[PBEsol, with the gap widened to HSE06's] chalcopyrite CuGaS2 in I-42d, carriers: electrons: electronic permittivity with the gap widened to HSE06's = 6.8, static permittivity with the gap widened to HSE06's = 9.2
[DFT (PBEsol)] orthorhombic BaMg2RhH8 in Pmmm, No. 47: density = 3.72 g/cm³, states at Fermi level = 0.14 per eV per atom
[HSE06 hybrid DFT] rhombohedral KNaSn2Br6 in R3, No. 146: computed band gap = 2.8 eV
[a calculation of effective masses (r2SCAN on HSE06's structure, without spin-orbit coupling)] hexagonal NaTaO2 in P63/mmc, No. 194: mean hole mass in r2SCAN = 0.70 mₑ, density-of-states mass of the electrons = 4.05 mₑ, electron mass in the lightest direction = 0.76 mₑ, electron mass in the heaviest direction = 1.94 mₑ, electrons' distance to the next band at their edge = 0.55 eV, density-of-states mass of the holes = 0.70 mₑ
[a learned potential, on a structure that the potential relaxed and DFT didn't] orthorhombic Na2Sn2O5 in Cmcm, No. 63: volume by a learned potential, on a structure that it relaxed and DFT didn't = 12.15 Å³ per atom, formation energy by a learned potential, on a structure that it relaxed and DFT didn't = -1.973 eV per atom, energy above rivals by a learned potential, on a structure that it relaxed and DFT didn't = 37 meV per atom
[r2SCAN+rVV10] trigonal NaTlRe2O8 in P-3m1, No. 164: static dielectric constant = 6
[HSE06 hybrid DFT] rhombohedral BaSrSeS in R3m, No. 160: magnetic moment = 0.0 μB/atom
[r2SCAN meta-GGA] triclinic Al2BP3O12 in P1, No. 1: density = 2.44 g/cm³, energy above competing phases = 26 meV/atom, cohesive energy = 5.91 eV/atom